Calculations on CrMn₈ (space group I4/mmm) with MS1 (remark: doubtful) yield a DOS within ~0.2 eV of EF of 1.030 states/eV per atom, a spin polarization near the Fermi level of 4.79 % and a highest spin moment of any atom of 0.862 μ_B. Calculations on GaCo₄Sc₅ (space group P4/mmm) ([100] axis strained uniaxially by +2.4%) with LDA yield a DOS within ~0.2 eV of EF of 0.568 states/eV per atom and a highest spin moment of any atom of 0.001 μ_B.